{"formula": "bare Ge(100), with buckled dimers (p(2×2))", "case": "one impact of a neutral 15 eV Ar atom, incident along the normal, aimed at a point 0.1 Å from the highest Ge atom, on a line that passes 0.10 Å from Ge at the top and 1.87 Å from Ge 1.6 Å below the top, slab at 0 K", "xc": "PBEsol on r2SCAN geometries", "remark": "not checked against measurements; the slab is thin for this impact; not converged with the k-mesh; one trajectory, not a mean", "permanent energy change of the relaxed substrate and any sputtered or scattered species at rest, referenced to the unbombarded substrate and free projectile [eV]": 4.29}
{"formula": "H/Si(001)-(2×1), H-covered everywhere but the reaction site", "case": "reaction Si2Cl6(g) → Si2Cl5* + Cl* (dissociative adsorption) at neighbouring atoms of two dimers in one row (bare Si and bare Si), 2.36 nm² slab cell", "xc": "r2SCAN+rVV10", "remark": "this method missed its lab check on barriers", "activation barrier relative to the adsorbed state [eV]": 0.28, "energy of the transition state above the separated reactants [eV]": -0.26, "reverse barrier [eV]": 2.48, "maximum uphill energy along the reaction pathway, from any state to any later one [eV]": 0.28}
{"formula": "polar orthorhombic Hf0.5Zr0.5O2 (space group Pca2_1) with 6.25% of the cations replaced by Sr and 12.5% by Nb", "case": "0 GPa, one Hf13Zr13Nb4Sr2O64 quasirandom supercell, spatially uniform +P to −P switching, tetragonal pathway", "xc": "HSE06 on r2SCAN+rVV10 geometries", "remark": "not checked against measurements; probably an upper bound", "energy barrier for polarization reversal [meV per formula unit]": 38.2}
{"formula": "gaseous IrH(hfac)(NH2)(CO)2", "case": "hfac: hexafluoroacetylacetonate", "xc": "ωB97X-D3(BJ)", "μ_tot [D]": 2.78}
{"formula": "a single Re adatom on bare θ-TaN(0001), ending in Ta", "case": "unreacted with the surface", "xc": "RPBE", "remark": "the same calculation in r2SCAN+rVV10 missed its lab check", "binding energy relative to the free atom (positive = bound) [eV]": 6.25}
{"formula": "hydroxylated wurtzite ZnO(0001) (5.6 bridging OH/nm²)", "case": "O atom (bonded to O and 2 Zn of the surface) of adsorbed atomic O, surface coverage 0.92 nm⁻²", "xc": "PBEsol ΔSCF on r2SCAN+rVV10 geometries", "remark": "not checked against measurements; the slab has an unscreened polarization field; a bond of the surface opens; less sure, as electrons probably drifted into a level that the hole pulls down", "XPS chemical shift of O 1s vs. O bonded to 2 H in H2O(g) [eV]": -5.03}
{"formula": "the aqueous cleavage of the Zr-O bond of Zr(OH)2F-OZr(OH)3 (a cluster model of ZrO2) by H2O2 (keeping its O-O bond)", "case": "3 further explicit waters, etchant at 1 mol/L, a path on which the metal first binds the new group", "xc": "PBE0-D3(BJ)/SMD//B3LYP-D4", "remark": "this method missed its lab check; in ωB97M-V/SMD it lies below a neighboring minimum, so is no barrier from that side; includes the metal's uptake of water; the metal may hold too few waters; forms with a further bridge, which can be much lower, were left out", "free energy of the H-transfer transition state TS3 relative to the isolated reactants at 25 °C [kJ/mol]": -71.7}
{"formula": "AlAs (F-43m) with Be on 1.56% of the Al sites (3.4×10²⁰ cm⁻³)", "case": "periodic array of neutral dopants, at the undoped r2SCAN lattice, no spin-orbit coupling", "xc": "LAK on r2SCAN geometries", "remark": "not checked against measurements", "E_V − E_F (undoped host with the same number of holes in jellium) [eV]": 0.092}
{"formula": "Al(CH3)3* → Al(CH3)2* + CH3* step on a mixed Al/Rh-terminated RhAl(110) slab carrying 5.9 co-adsorbed Cl per nm²", "case": "simulation cell of 1.01 nm² in the surface plane", "xc": "RPBE//rev-vdW-DF2", "remark": "the layer rearranges into a higher form than its reference, and a lower one may exist; the reactant is unbound in this method, so this means little", "activation energy from the adsorbed reactant [eV]": 0.06}
{"formula": "SiBrCH3 adsorbed on Mo/Si-terminated tetragonal MoSi2(110)", "xc": "RPBE//rev-vdW-DF2", "remark": "the same calculation in rev-vdW-DF2 missed its lab check; some starts fell apart, so it may be short-lived", "E_form using CH4, SiH4, HBr and H2 gases as references [eV]": -0.62}
{"formula": "otherwise clean (11-20)-oriented GaN surface", "case": "reaction H2O(g) + C2H5* → OH* + C2H6(g) (exchange with a surface group; the molecule's H atom bonds to the surface group's C atom, and the rest of the molecule stays on the surface) at a surface Ga atom, neighbouring N atom carrying H, lateral cell area 1.14 nm²", "xc": "r2SCAN+rVV10", "zero-point energy correction to the activation energy from the adsorbed state [eV]": -0.16, "ZPE correction to the apparent activation barrier, measured from the separated reactants [eV]": -0.03, "zero-point energy correction to the adsorption energy before reaction [eV]": 0.12, "zero-point vibrational contribution to the energy of reaction, from isolated reactants to isolated products [eV]": 0.06}
{"formula": "reaction SiHCl3* → SiCl3* + H* on Si-terminated PtSi(011) (axes b < a < c) precovered with 3.8 PF3 per nm²", "case": "simulation cell of 1.58 nm² in the surface plane", "xc": "harmonic transition-state theory on RPBE//rev-vdW-DF2", "remark": "the layer has a lower arrangement that the search missed; may be too fast, as any rise to the separated fragments isn't counted; the reactant is unbound in this method, so this means little", "log10(k_1/s⁻¹), forward step, T = 200 °C": 6.2, "log10(k_1/s⁻¹), forward step, T = 300 °C": 7.2, "log10(k_1/s⁻¹), forward step, T = 400 °C": 7.9}
{"formula": "GaAs", "case": "Mn substitutional on Ga (Mn_{Ga}), charge 0, spin 2, about C3v symmetry, nucleus: As with 3 Ga at 2.43 to 2.44 Å and 1 Mn at 2.50 Å, 2.5 Å from the atom with the most spin, mean of 3 alike", "xc": "DD-PBE0 on HSE06 geometries", "⁷⁵As NQCC [MHz]": -80.5, "atomic spin population (Voronoi partitioning) [electrons]": -0.007}
{"formula": "the reaction Ni(CH2CHCH2)(Cp)* → Ni(cyclo[CCHCHCHCH])(CH2CHCH2)* + H* on Ni-terminated δ-Ni2Si(100) (axes b < a < c) precovered with 4.8 I per nm²", "case": "1.05 nm² cell", "xc": "optB88-vdW//rev-vdW-DF2", "remark": "the same calculation in rev-vdW-DF2 missed its lab check on clean surfaces' barriers; the layer rearranges into a higher form than its reference, and a lower one may exist; it binds differently on the clean surface", "coverage-induced shift of the transition-state energy from its clean-surface value, both relative to the gas phase [eV]": 2.44}
{"formula": "surface reaction Si2H6(ads) → 2 SiH3(ads) on Ru(0001) with 2.5 preadsorbed acetylacetonate ligands per nm²", "case": "1.59 nm² cell, acac: acetylacetonate", "xc": "r2SCAN+rVV10//rev-vdW-DF2", "remark": "not checked against measurements; an adsorbate has partly split; an adsorbed state may be short-lived; it may split as it lands", "ΔE_rxn (species adsorbed separately) [eV]": 0.02}
{"formula": "initially bare Ir(100), after adsorbing 27.2 O per nm²", "case": "reaction 1/2 O2(g) → O(surface), 1.18 nm² cell", "xc": "r2SCAN+rVV10", "remark": "this method missed its lab check; a rebuilt layer, which a real surface needn't reach", "average reaction energy from zero to this coverage [eV]": -1.37, "avg. reaction energy, initial coverage 20.4 nm⁻², final coverage as stated [eV]": -1.23}
{"formula": "hydroxylated α-Al2O3(0001), with 15.3 bridging OH per nm²", "case": "reaction O-H* + VOCl3 → O-VOCl2* + HCl (first ligand exchange), 1.37 nm² cell", "xc": "HSE06-D3(BJ)//r2SCAN+rVV10", "remark": "r2SCAN+rVV10 missed its lab check on barriers; a higher saddle may lie on the way; the saddle covers only a later part of the step; the saddle covers only part of the step", "reverse reaction barrier relative to the adsorbed product state [eV]": 0.32}
{"formula": "NbC", "sg": "Fm-3m", "case": "Cd substitutional on C (Cd_{C})", "xc": "r2SCAN", "Bader charge on Cd [e]": -0.44, "magnetic moment on the Cd atom [μB]": 0, "relaxation volume [Å³]": 15.8, "nearest Cd–Nb separation [Å]": 2.53, "nearest Cd–C separation [Å]": 3.18}
{"formula": "W-site Na in amorphous W50Si20N30", "case": "avg. over sites", "xc": "PBEsol on r2SCAN geometries", "remark": "not checked against measurements; a learned potential made the glass; only 1 site gave a value; sites were chosen for an easy hop of the host's atom", "barrier to jump into a neighbouring W vacancy [eV]": 0.74}
{"formula": "pristine (-111) facet of m-ZrO2", "case": "surface Zr atom (bonded to 6 O, and to Cl of the adsorbate; 1.3 Å below the adsorbate-free surface's top heavy atom) beside intact adsorbed AlMe2Cl, surface coverage 0.75 nm⁻²", "xc": "r2SCAN ΔSCF on r2SCAN+rVV10 geometries", "remark": "its lab check passed, but had no case like this; less sure for a transition metal in a compound", "Zr 3d5/2 CLS relative to the substrate component [eV]": 0.08, "Zr 3d5/2 initial-state shift vs. the substrate line [eV]": 0.07, "final-state term of ΔE_B(Zr 3d5/2) relative to the substrate peak [eV]": 0.01}
{"formula": "Ge-Ce co-doped m-Hf0.5Zr0.5O2 (P21/c), 6.25 cat% Ge and 6.25 cat% Ce", "case": "fully relaxed, single Hf14Zr14Ge2Ce2O64 SQS", "xc": "PBEsol", "remark": "not checked against measurements", "smallest pseudocubic lattice constant [Å]": 5.126, "intermediate pseudocubic lattice constant [Å]": 5.151, "length of the longest pseudocubic cell edge [Å]": 5.354}
{"formula": "amorphous oxide with a metal composition of In:Ga:Zn = 4:1:1", "case": "O atom (bonded to 1 In and 2 Ga; to 2 In and 2 Ga without the defect; 3.42 Å from the defect) at interstitial H (charge -1; as a hydroxyl; nearest metals Zn at 2.4 Å, In at 2.6 Å, In at 2.7 Å, In at 3.0 Å and In at 3.3 Å)", "xc": "r2SCAN", "remark": "such values missed their lab check; a learned potential made the glass; metals trap two of the electrons, and in HSE06 such forms are almost never as stable as charge +1; includes a lasting rearrangement of the glass", "nuclear quadrupole coupling constant C_Q of ¹⁷O [MHz]": 3.58, "asymmetry η_Q of the quadrupole coupling tensor": 0.84}
{"formula": "HfO2", "sg": "Pca21", "case": "C on O's site, on the O site with 3 Hf neighbours at a mean 2.10 Å, net spin 1 μB at charge +1 and 0 μB at charge 0, in a metastable form at charge +1", "xc": "HSE06", "remark": "such values missed their lab check", "luminescence band width at 0 K for capture of an electron by the defect with charge +1 [eV]": 0.49, "PL band width W(0 K) for hole capture by the 0 state [eV]": 0.51}
{"formula": "Pd", "sg": "Fm-3m", "case": "Ar in an interstitial position (Ar_{i}), secondary low-lying site, Ar bonded to 6 Pd, Pd sublattice distorted off its ideal sites, 1.38 Å from the nearest unrelaxed Pd site", "xc": "r2SCAN", "remark": "run without spin, though r2SCAN would give the crystal moments; rough, from a coarse k-mesh", "relaxation volume [Å³]": 33.5}